bare GaN (10-10) substrate, Br atom (bonded to H, and to Ga of the surface) of intact adsorbed HBr, coverage 1.01 × 10¹⁴ cm⁻²; r2SCAN+rVV10 (remark: at best metastable, as a reacted form is lower); bond length Br-H: 1.44 Å; bond length Br-Ga (to the surface): 2.71 Å; height above the adsorbate-free surface's top heavy atom: 2.2 Å